First-principles data

RbKRhF6 (F-43m), +1.5% uniaxial strain along [001] | r2SCAN | magnetic moment 0.11 μB/atom
Co$_3$CuNi$_4$ (P3m1), (10-10) plane strained biaxially by -3% | PBEsol | mean density of states in a window of roughly ±0.2 eV centred on E$_F$ 1.111 states/eV per atom | spin polarization near the Fermi level -70.84 % | highest spin magnetic moment among all atomic sites 1.647 Bohr magnetons | strain energy per atom 25.54 meV per atom | ⟨σ$_∥$⟩ (tension positive) -13.28 GPa
Cs$_2$O$_3$Pb (Cmcm), (001) plane strained biaxially by +3% | PBE | volume per atom 25.0 Å3/atom
K$_2$NbO$_6$Ta (P4mm), (001) plane strained biaxially by -1% | r2SCAN (remark: doubtful) | average electron effective mass 0.44 m₀